Computed values

Task: estimate the r2SCAN meta-GGA result for Ta on the Cu sublattice at the Σ5 (310)[001] symmetric tilt GB of θ-phase CuAl2 (Γ = 1/0.91 atoms/nm²) (remark: not checked against measurements; a lower, rearranged form isn't counted).
Answer: minimum segregation energy over all sites, relative to a substitutional site in bulk CuAl2 (negative if bound) -0.64 eV

Q: What does DFT (PBEsol) give for Mn substituting for Al at the coincidence θ-CuAl2–TaN interface (Al-terminated CuAl2(001), Ta-terminated WC-type TaN(0001)) (one impurity atom per 1.08 nm², near-coincidence match of 3:15 surface cells, in-plane rotation 15°, misfit accommodated by straining TaN 0.1% and -3.7%) (remark: not checked against measurements; an idealized interface, with no sites tried inside the TaN)?
A: The minimum segregation energy over all sites, relative to a substitutional site in bulk CuAl2 (negative if bound) is -0.43 eV.